Formula & Case & Method & Remark & Result \\
\hline
free-standing (101) slab of polar orthorhombic (Pca21) ZrO2 with 8 cation layers & polar axis c, positive face has 1 O swapped out for N and negative face gains an equal number of H⁺ per 37 Å² cell & HSE06 on r2SCAN+rVV10 geometries & not checked against measurements; sensitive to the arrangement of H & vacuum level at the polarization's positive face minus that at its negative face 0.54 eV; change in ionisation energy from the bare film (from the bulk band edge, mean of both faces) -0.57 eV \\
free-standing (001) slab of polar orthorhombic (Pca21) Hf0.5Zr0.5O2 with 6 cation layers & polarization along c, alternating Hf and Zr planes, 1 F⁻ adsorbed on the positive surface and as many H⁺ on the negative surface per 26 Å² cell & HSE06 on r2SCAN+rVV10 geometries & not checked against measurements; sensitive to the arrangement of H & vacuum level at the polarization's positive face minus that at its negative face 0.05 eV \\
a free-standing (101) film of 8 cation layers cut from polar orthorhombic (Pca21) HfO2 & polar axis c, in-plane lattice relaxed, with areas as cut, with 1 × (OH⁻ added on the positive face and H⁺ added on the negative face) per 36 Å² cell & LDA on r2SCAN+rVV10 geometries & not checked against measurements; sensitive to the arrangement of H & vacuum level at the polarization's positive face minus that at its negative face -0.03 eV \\
free-standing wz-AlN(0001) (bulk space group P6_3mc, thickness of 2 cation layers) & 2×2 cell, with 3 × (OH⁻ added on the positive face and H⁺ added on the negative face) per 33 Å² cell, faces named by its polarization as cut & HSE06 on r2SCAN+rVV10 geometries & not checked against measurements; the film left that phase as it relaxed, and what it became depends on the search; the phase may yet survive in DFT; sensitive to the arrangement of H & vacuum level at the polarization's positive face minus that at its negative face 0.60 eV \\